Relaxed structures from a DFT study of SiF4 adsorbed on aminated monoclinic HfO2(001), with 3.8 bridging NH2 and 3.8 bridging OH per nm²

They can include metastable forms and reference structures, such as a clean host or a free molecule. Learned potentials proposed many of the starting structures, and made any amorphous part.

A slab (F4H24Hf32N8O64Si), relaxed in r2SCAN+rVV10 with the first 40 atoms held:
133
Lattice="10.179 0 0 0 10.3684 0 0 0 29" pbc="T T F"
H 4.284 1.05 5.001
H 9.373 1.047 5
H 4.287 6.232 5
H 9.374 6.232 5.001
H 3.098 2.048 5.49
H 8.188 2.046 5.488
H 3.101 7.231 5.486
H 8.187 7.23 5.488
N 3.767 1.36 5.815
N 8.857 1.359 5.814
N 3.769 6.543 5.813
N 8.856 6.543 5.814
O 4.429 3.962 6.258
O 9.518 3.962 6.258
O 4.428 9.146 6.258
O 9.518 9.146 6.258
H 0.518 0.019 6.366
H 5.608 0.019 6.365
H 0.519 5.203 6.365
H 5.607 5.203 6.369
O 1.145 0.739 6.639
O 6.234 0.739 6.64
O 1.146 5.925 6.638
O 6.234 5.923 6.642
Hf 2.993 4.974 7.156
Hf 8.082 4.974 7.157
Hf 2.992 10.159 7.157
Hf 8.082 10.158 7.157
Hf 5.071 2.413 7.383
Hf 10.161 2.412 7.382
Hf 5.071 7.597 7.383
Hf 10.16 7.596 7.383
O 1.775 3.385 7.637
O 6.864 3.384 7.637
O 1.775 8.568 7.637
O 6.864 8.569 7.637
O 3.574 1.24 8.471
O 8.664 1.239 8.471
O 3.574 6.424 8.47
O 8.663 6.423 8.471
O 4.039 3.897 8.77
O 9.128 3.895 8.77
O 4.041 9.082 8.773
O 9.127 9.083 8.775
O 0.778 1.693 9.332
O 5.874 1.689 9.329
O 0.781 6.877 9.328
O 5.87 6.876 9.327
Hf 2.464 2.775 9.652
Hf 7.557 2.773 9.658
Hf 2.464 7.962 9.655
Hf 7.55 7.964 9.657
Hf 4.707 0.218 10.112
Hf 9.785 0.223 10.116
Hf 4.693 5.408 10.104
Hf 9.788 5.404 10.104
O 1.322 4.301 10.36
O 6.407 4.297 10.358
O 1.321 9.492 10.359
O 6.416 9.488 10.377
O 3.131 1.332 11.046
O 3.126 6.517 11.043
O 8.216 6.516 11.036
O 8.207 1.332 11.076
O 3.62 3.838 11.323
O 8.715 3.831 11.32
O 3.627 9.023 11.325
O 8.714 9.028 11.33
O 0.333 0.86 12.022
O 5.433 0.867 12.022
O 0.332 6.044 12.011
O 5.431 6.051 12.001
Hf 7.152 4.957 12.241
Hf 2.049 4.944 12.264
Hf 2.057 10.129 12.265
Hf 7.158 10.14 12.294
Hf 4.264 2.39 12.707
Hf 9.37 2.391 12.742
Hf 4.29 7.581 12.713
Hf 9.387 7.599 12.71
O 0.879 3.464 13.028
O 5.964 3.474 13.027
O 0.919 8.625 13.003
O 6.003 8.636 13.015
O 2.697 1.272 13.606
O 2.71 6.453 13.601
O 7.811 6.467 13.584
O 7.774 1.275 13.705
O 3.18 3.931 13.892
O 8.254 3.949 13.864
O 3.197 9.12 13.892
O 8.318 9.144 13.91
O 4.948 1.812 14.73
O 4.96 6.986 14.725
O 10.058 7.004 14.741
O 10.035 1.831 14.75
Hf 6.701 2.815 14.936
Hf 1.681 2.754 14.997
Hf 1.698 7.923 14.971
Hf 6.776 7.916 14.952
Hf 3.735 0.205 15.229
Hf 3.75 5.387 15.221
Hf 8.852 5.397 15.182
Hf 8.883 0.207 15.31
O 0.546 9.632 15.613
O 0.529 4.454 15.688
O 5.632 4.475 15.66
O 5.58 9.574 15.652
H 1.151 5.168 15.995
H 6.265 5.197 15.961
H 1.143 10.342 15.979
H 6.164 10.261 16.037
O 2.296 1.213 16.125
O 2.318 6.397 16.128
O 7.395 6.351 16.096
O 7.244 1.197 16.218
N 3.001 3.808 16.55
N 8.108 3.763 16.485
N 8.054 8.912 16.492
N 2.959 9 16.553
H 8.789 8.244 16.699
H 8.947 3.258 16.754
H 3.683 3.134 16.884
H 3.631 8.323 16.895
H 7.694 4.122 17.339
F 9.18 0.961 17.403
H 2.491 4.114 17.371
H 7.614 9.102 17.386
H 2.434 9.315 17.361
Si 7.519 1.488 17.879
F 6.065 2.243 17.978
F 7.163 0.146 18.663
F 8.23 2.468 18.921

A slab (F4H24Hf32N8O64Si), relaxed in r2SCAN+rVV10 with the first 40 atoms held:
133
Lattice="10.179 0 0 0 10.3684 0 0 0 29" pbc="T T F"
H 4.284 1.05 5.001
H 9.373 1.047 5
H 4.287 6.232 5
H 9.374 6.232 5.001
H 3.098 2.048 5.49
H 8.188 2.046 5.488
H 3.101 7.231 5.486
H 8.187 7.23 5.488
N 3.767 1.36 5.815
N 8.857 1.359 5.814
N 3.769 6.543 5.813
N 8.856 6.543 5.814
O 4.429 3.962 6.258
O 9.518 3.962 6.258
O 4.428 9.146 6.258
O 9.518 9.146 6.258
H 0.518 0.019 6.366
H 5.608 0.019 6.365
H 0.519 5.203 6.365
H 5.607 5.203 6.369
O 1.145 0.739 6.639
O 6.234 0.739 6.64
O 1.146 5.925 6.638
O 6.234 5.923 6.642
Hf 2.993 4.974 7.156
Hf 8.082 4.974 7.157
Hf 2.992 10.159 7.157
Hf 8.082 10.158 7.157
Hf 5.071 2.413 7.383
Hf 10.161 2.412 7.382
Hf 5.071 7.597 7.383
Hf 10.16 7.596 7.383
O 1.775 3.385 7.637
O 6.864 3.384 7.637
O 1.775 8.568 7.637
O 6.864 8.569 7.637
O 3.574 1.24 8.471
O 8.664 1.239 8.471
O 3.574 6.424 8.47
O 8.663 6.423 8.471
O 4.041 3.896 8.768
O 9.126 3.894 8.772
O 4.038 9.079 8.775
O 9.131 9.086 8.774
O 0.779 1.695 9.337
O 5.876 1.686 9.324
O 0.778 6.88 9.333
O 5.873 6.875 9.321
Hf 2.468 2.775 9.654
Hf 7.554 2.773 9.658
Hf 2.459 7.966 9.661
Hf 7.554 7.962 9.653
Hf 4.699 0.219 10.108
Hf 9.793 0.222 10.122
Hf 4.695 5.411 10.101
Hf 9.786 5.401 10.104
O 1.324 4.301 10.358
O 6.408 4.298 10.36
O 1.326 9.5 10.368
O 6.41 9.482 10.373
O 3.125 6.517 11.041
O 8.223 6.516 11.031
O 3.126 1.332 11.053
O 8.21 1.336 11.08
O 3.628 3.835 11.315
O 8.712 3.832 11.328
O 3.624 9.035 11.337
O 8.714 9.025 11.32
O 0.323 0.854 12.049
O 5.439 0.874 11.993
O 0.336 6.032 12.011
O 5.438 6.068 11.992
Hf 2.057 4.938 12.254
Hf 7.141 4.948 12.252
Hf 2.07 10.145 12.291
Hf 7.15 10.149 12.269
Hf 4.282 2.382 12.712
Hf 9.354 2.398 12.75
Hf 4.29 7.592 12.719
Hf 9.403 7.591 12.691
O 5.985 3.45 13.023
O 0.876 3.45 13.022
O 0.936 8.619 12.991
O 5.99 8.676 13.035
O 2.716 1.284 13.633
O 2.7 6.463 13.59
O 7.827 6.464 13.571
O 7.745 1.278 13.719
O 3.185 3.934 13.866
O 8.261 3.945 13.881
O 3.208 9.149 13.938
O 8.313 9.143 13.87
O 4.993 1.763 14.708
O 4.972 6.982 14.666
O 10.058 7.027 14.741
O 9.998 1.844 14.793
Hf 6.8 7.896 14.919
Hf 1.674 2.756 14.973
Hf 6.702 2.839 14.997
Hf 1.695 7.95 14.972
Hf 8.831 0.182 15.239
Hf 3.752 5.406 15.175
Hf 8.881 5.393 15.186
Hf 3.758 0.222 15.331
O 5.681 4.598 15.452
O 0.513 9.68 15.561
O 0.571 4.483 15.654
O 5.556 9.4 15.721
H 6.301 5.295 15.838
H 1.137 0.046 15.859
H 1.192 5.199 15.963
O 2.222 1.2 16.115
O 2.339 6.42 16.122
O 7.412 6.373 16.094
O 7.365 1.182 16.369
N 3.028 3.802 16.502
N 8.167 3.822 16.503
N 8.175 8.909 16.476
H 8.904 8.216 16.605
N 2.877 9.009 16.602
H 5.746 9.435 16.669
H 3.722 3.133 16.818
H 8.884 3.156 16.767
H 3.48 8.296 16.995
F 5.803 2.779 17.115
H 2.533 4.104 17.334
F 4.737 0.827 17.407
H 7.686 4.086 17.354
H 7.761 9.058 17.386
H 2.33 9.377 17.372
Si 6.339 1.268 17.674
F 6.56 10.119 18.275
F 6.858 1.951 19.016

A slab (F4H24Hf32N8O64Si), relaxed in r2SCAN+rVV10 with the first 40 atoms held:
133
Lattice="10.179 0 0 0 10.3684 0 0 0 29" pbc="T T F"
H 4.284 1.05 5.001
H 9.373 1.047 5
H 4.287 6.232 5
H 9.374 6.232 5.001
H 3.098 2.048 5.49
H 8.188 2.046 5.488
H 3.101 7.231 5.486
H 8.187 7.23 5.488
N 3.767 1.36 5.815
N 8.857 1.359 5.814
N 3.769 6.543 5.813
N 8.856 6.543 5.814
O 4.429 3.962 6.258
O 9.518 3.962 6.258
O 4.428 9.146 6.258
O 9.518 9.146 6.258
H 0.518 0.019 6.366
H 5.608 0.019 6.365
H 0.519 5.203 6.365
H 5.607 5.203 6.369
O 1.145 0.739 6.639
O 6.234 0.739 6.64
O 1.146 5.925 6.638
O 6.234 5.923 6.642
Hf 2.993 4.974 7.156
Hf 8.082 4.974 7.157
Hf 2.992 10.159 7.157
Hf 8.082 10.158 7.157
Hf 5.071 2.413 7.383
Hf 10.161 2.412 7.382
Hf 5.071 7.597 7.383
Hf 10.16 7.596 7.383
O 1.775 3.385 7.637
O 6.864 3.384 7.637
O 1.775 8.568 7.637
O 6.864 8.569 7.637
O 3.574 1.24 8.471
O 8.664 1.239 8.471
O 3.574 6.424 8.47
O 8.663 6.423 8.471
O 4.039 3.898 8.774
O 9.127 3.897 8.776
O 4.038 9.082 8.774
O 9.128 9.081 8.774
O 0.783 1.689 9.326
O 5.871 1.691 9.329
O 0.783 6.873 9.326
O 5.871 6.875 9.33
Hf 2.464 2.776 9.656
Hf 7.552 2.777 9.658
Hf 2.464 7.959 9.655
Hf 7.553 7.961 9.657
Hf 4.698 0.223 10.109
Hf 9.786 0.224 10.109
Hf 4.699 5.406 10.112
Hf 9.787 5.407 10.11
O 1.32 4.299 10.368
O 6.411 4.301 10.371
O 1.318 9.482 10.368
O 6.41 9.484 10.368
O 3.129 1.333 11.044
O 8.216 1.334 11.047
O 8.217 6.518 11.048
O 3.127 6.517 11.05
O 3.626 3.839 11.328
O 8.714 3.841 11.336
O 3.623 9.022 11.328
O 8.713 9.025 11.33
O 0.339 0.872 12.01
O 5.429 0.868 12.014
O 0.342 6.056 12.01
O 5.428 6.051 12.02
Hf 2.055 4.947 12.267
Hf 7.15 4.952 12.275
Hf 2.056 10.135 12.263
Hf 7.146 10.133 12.269
Hf 4.293 2.405 12.718
Hf 9.375 2.402 12.723
Hf 4.282 7.584 12.722
Hf 9.376 7.584 12.721
O 0.896 3.46 13.026
O 5.992 3.463 13.032
O 5.977 8.649 13.03
O 0.888 8.658 13.037
O 2.715 1.279 13.604
O 7.796 1.279 13.613
O 2.698 6.462 13.622
O 7.8 6.464 13.616
O 3.192 3.945 13.893
O 8.285 3.948 13.918
O 3.183 9.124 13.894
O 8.273 9.124 13.899
O 10.056 1.804 14.746
O 10.054 6.998 14.738
O 4.963 1.823 14.755
O 4.944 7.009 14.757
Hf 1.684 2.744 14.973
Hf 6.771 2.763 14.989
Hf 1.677 7.942 14.981
Hf 6.758 7.942 14.981
Hf 3.754 0.211 15.218
Hf 8.838 0.21 15.227
Hf 3.742 5.395 15.232
Hf 8.842 5.409 15.252
O 0.529 4.427 15.675
O 5.609 4.459 15.678
O 0.519 9.622 15.705
O 5.616 9.643 15.687
H 1.152 5.145 15.967
H 6.232 5.185 15.962
H 1.144 10.343 15.99
H 6.238 10.361 15.983
O 2.309 1.207 16.129
O 7.41 1.229 16.141
O 7.365 6.402 16.128
O 2.293 6.398 16.166
N 3.003 3.793 16.534
N 2.993 9 16.541
N 8.066 3.83 16.576
N 8.062 9.001 16.553
H 3.693 3.103 16.808
H 8.718 3.127 16.905
H 3.662 8.309 16.86
H 8.724 8.303 16.869
H 2.497 4.041 17.373
H 7.529 4.131 17.382
H 2.481 9.303 17.361
H 7.538 9.298 17.368
F 9.908 6.473 17.605
F 1.494 5.109 18.902
Si 0.665 6.428 18.864
F 1.581 7.685 18.922
F 9.915 6.447 20.119
